compound, symmetry, functional, shear modulus [GPa], Young's modulus [GPa]
YNi5Ge3, Pnma, r2SCAN meta-GGA, 57, 152